At the rev-vdW-DF2//r²SCAN+rVV10 level, the reaction N-H* + HfCl4 → N-HfCl3* + HCl (first ligand exchange) on amorphous Si3N4 with 4.3 NH2 and 4.3 NH per nm² (1.16 nm² cell) (remark: not checked against measurements; one patch of a glass that a learned potential made) shows a binding energy before reaction (negative if bound) of -1.84 eV.
According to PBE0-D3(BJ) on r²SCAN+rVV10 geometries, one Kr atom in amorphous SiO2 (low density) (at one cell's lowest site, centred 3.49 Å from the nearest atom of the undisturbed glass, closest contact Kr to O 3.51 Å) (remark: not checked against measurements; the glass is a bond-switching model) has an insertion energy (from the gas phase, negative when bound) of -0.29 eV.
According to HISS, hydrogen interstitial near the heterointerface of an amorphous Hf0.5Zr0.5O2 film on amorphous SiO2 (4.5 Å into the amorphous Hf0.5Zr0.5O2 from interface 1, bonded to 1 O at charge +2, bonded to 1 Hf + 1 Zr at charge -2, Fermi level at the VBM of amorphous Hf0.5Zr0.5O2, against H2 molecules) (remark: one site in one model; not checked against measurements) has a ΔHf (q = +2) of -4.87 eV, a ΔHf (q = +1) of -4.25 eV and a ΔHf (q = -2) of 10.67 eV.
At the r²SCAN+rVV10 level, the etch step *Zr + *OH + HF(g) → *Zr-F + H2O(g) (HF turning OH into H2O) on hydroxylated m-ZrO2(001) (7.5 bridging OH nm⁻²) (1.07 nm² cell) shows a Zr-F separation at the saddle point (bond formed in the reaction) of 2.49 angstrom, an O-H separation at the saddle point (bond formed in the reaction) of 1.31 angstrom, a F-H separation at the saddle point (bond broken in the reaction) of 1.05 angstrom, an O-Zr distance at the transition state, a bond that the reaction breaks, shorter of two of 2.17 angstrom, an O–Zr distance at the saddle point, longer of two bonds broken by the reaction of 2.43 angstrom and a lower bound on the barrier's imaginary frequency along the reaction coordinate at the transition state of 64 cm-1.
At the RPBE on rescaled rev-vdW-DF2 geometries level, Al/Ni-terminated NiAl(110) with one Ni atom 0.2 Å below the surface replaced by H (H sits at the side of the vacancy, whose formation is included) (remark: the same calculation in rev-vdW-DF2 missed its lab check on pure metals) shows a substitution energy (H taken from gaseous ½ H2, Ni returned to ferromagnetic solid Ni) of 0.85 eV and an energy of the impurity at this site relative to the same kind of site 4.2 Å deep (negative means more stable here) of -0.69 eV.
According to ωB97M-V//ωB97X-D3(BJ), the gas-phase dissociative electron attachment e⁻ + Si(NH2) → Si⁻ + NH2 (remark: not checked against measurements) has an Eth (thermochemical, 0 K) of 3.15 eV.
According to r²SCAN+rVV10, layered hexagonal (held flat) AlN with Lu on 33.3% of the cation sites (stress-free, one quasi-random Al32Lu16N48 cell) (remark: not checked against measurements) has a relative energy (wurtzite phase = 0) of 167.6 meV per formula unit.
According to r²SCAN ΔSCF, a P atom occupying a Se lattice site in 2H-WSe2 (P63/mmc, No. 194) (2H polytype, at the measured lattice, charge -1, atom: Se with 3 W at 2.52 Å, 3.3 Å from the defect) (remark: such values missed their lab check, which had only other elements) has a change in selenium 3d binding energy from its perfect-crystal value of -0.44 eV, an initial-state Se 3d binding-energy shift with respect to the pristine crystal of -0.44 eV and a screening contribution to the Se 3d binding-energy shift with respect to the pristine crystal of 0.00 eV.
According to ωB97M-V//ωB97X-D3(BJ), gaseous Ru(allyl)I (name: (allyl)iodoruthenium) (remark: the singlet is spin-contaminated, so the true gap is probably about twice this) has a singlet–triplet splitting ΔEST (singlet minus triplet, no ZPE) of 0.34 eV.
According to transition-state theory with Eckart tunneling on PW6B95-D3(BJ)//ωB97X-D3(BJ), the gas-phase reaction Al(CH3)3 + Si(NH2)(OSiH3)3 → Al(NHSi(OSiH3)3)(CH3)2 + CH4 (second reactant: a molecular model of an amino group on oxide; surface modeled: silicon oxynitride) (remark: not checked against measurements) has a log₁₀[k∞(100 °C)/(cm³ molec⁻¹ s⁻¹)] of -17.1, a log₁₀[k∞(200 °C)/(cm³ molec⁻¹ s⁻¹)] of -17.0, a log₁₀[k∞(300 °C)/(cm³ molec⁻¹ s⁻¹)] of -16.9 and a log₁₀[k∞(400 °C)/(cm³ molec⁻¹ s⁻¹)] of -16.7.
According to ωB97X-D3(BJ), the oxidative addition (OA) saddle point of the gas-phase reaction RhCl(PF3) + SiH2Cl2 → Rh(SiH2Cl)Cl2(PF3) (singlet path, step 2 of 2) has a Si–Cl separation for the bond that undergoes scission in the reaction of 2.47 angstrom, a silicon-chlorine bond order from Mayer analysis for the bond that the reaction breaks of 0.46, a Rh–Si distance (bond formed in the reaction) of 2.27 angstrom, a Rh-Si Mayer bond order (bond formed by the reaction) of 0.88, a Rh–Cl distance (bond formed in the reaction) of 2.33 angstrom and a Rh-Cl Mayer bond order (bond formed by the reaction) of 0.72.
At the HSE06 on r²SCAN geometries level, an O atom (bonded to 3 In and 1 Ga; 3.73 Å from the defect) at interstitial H (charge -1; as a hydroxyl; nearest metals Ga at 2.4 Å, In at 2.4 Å, Zn at 2.4 Å, In at 2.7 Å and Ga at 3.4 Å) in non-crystalline InGaZnO4 formed by cooling at 3 kelvin per picosecond (remark: such values missed their lab check; a learned potential made the glass; metals trap two of the electrons, and in HSE06 such forms are almost never as stable as charge +1; includes a lasting rearrangement of the glass) shows a C_Q(¹⁷O) of 2.89 MHz.